Calculations on Y₂AuAg (space group Amm2, #38) with HSEsol yield a calculated band gap Eg of 0.00 eV.
Calculations on WFe₂ (space group Fd3̄m, #227) with HSE06 yield a calculated band gap Eg of 0.00 eV.
With PET-MAD-S 1.6 (machine-learned potential), we obtain for In2Ga3SbAs4 (space group R3m) a ΔEf of -0.32 eV per atom.
With LDA, we obtain for Laves phase CsBi2 (space group Fd-3m) a ΔEf of -0.37 eV per atom.
With PBEsol, we obtain for NaTlCdS₂ (space group C2/m, #12) (remark: doubtful) an orientationally averaged electronic relative permittivity εr,∞ of 6.704 and a n∞ (orientational average) of 2.589.
Calculations on ZrRuIrAl (space group F4̄3m, #216) with r²SCAN+rVV10 yield a calculated band gap Eg of 0.26 eV.
Calculations on chalcopyrite cadmium silicon phosphide (ε = +3.6% along [110], all other strain components zero) with RS-DDH yield a calculated lowest direct band-gap energy E_dir of 1.838 eV. In the lab, unstrained CdSiP2 (chalcopyrite, I-42d) shows a smallest direct gap of 2.75 eV (300 K, A, B, C transitions unresolved, electroreflectance).
Calculations on AgPtSb (space group F4̄3m, #216) (lattice parameters set to CuPtSb values) with LDA yield a density of electronic states g(E) within roughly 0.2 eV on either side of the Fermi level of 0.429 states/eV per atom and a ⟨vF⟩ of 9.360 10⁵ m/s.